DFT results

1. a free-standing (110) film of 5 cation layers cut from monoclinic (P21/c) Hf0.5Zr0.5O2, Hf and Zr in alternate planes, bare: r2SCAN+rVV10 (remark: this method missed its lab check) interlayer relaxation between cation layers 1 and 2 relative to the bulk (numbered from the surface with the higher vacuum level) -11.4 %, interlayer relaxation between cation layers 2 and 3 relative to the bulk (numbered from the surface with the higher vacuum level) 5.9 %, interlayer relaxation between cation layers 3 and 4 relative to the bulk (numbered from the surface with the higher vacuum level) 4.0 %, interlayer relaxation between cation layers 4 and 5 relative to the bulk (numbered from the surface with the higher vacuum level) -13.4 %
2. freestanding ZrO₂ membrane with (-111) faces and 10 cation layers, derived from the monoclinic P21/c polymorph, adsorbate-free: r2SCAN+rVV10 (remark: this method missed its lab check) bulk-referenced out-of-plane strain between cation planes 1 and 2 (labeled from the surface, two-face average) 0.5 %, bulk-referenced out-of-plane strain between cation planes 2 and 3 (labeled from the surface, two-face average) 0.1 %, bulk-referenced out-of-plane strain between cation planes 3 and 4 (labeled from the surface, two-face average) 0.2 %, bulk-referenced out-of-plane strain between cation planes 4 and 5 (labeled from the surface, two-face average) 0.1 %, bulk-referenced out-of-plane strain between cation planes 5 and 6 (labeled from the surface, two-face average) 0.1 %
3. freestanding HfO₂ membrane with (100) faces and 8 cation layers, derived from the tetragonal P42/nmc polymorph, indices w.r.t. 3.6×3.6×5.2 Å cell, O swapped for 2 Cl on both sides, 1× per side per 37 Å²: r2SCAN+rVV10 (remark: not checked against measurements; it may have no barrier to the lower form; only metastable) bulk-referenced out-of-plane strain between cation planes 1 and 2 (labeled from the surface, two-face average) -11.5 %, bulk-referenced out-of-plane strain between cation planes 2 and 3 (labeled from the surface, two-face average) 5.8 %, bulk-referenced out-of-plane strain between cation planes 3 and 4 (labeled from the surface, two-face average) 0.2 %, bulk-referenced out-of-plane strain between cation planes 4 and 5 (labeled from the surface, two-face average) -0.4 %